crystal & symmetry & theory & d_min(Al-Sc) [Å] & shortest Sc-Sc interatomic distance [Å] \\
\hline
Sc2Al & P63/mmc & rev-vdW-DF2 & 2.812 & 3.061 \\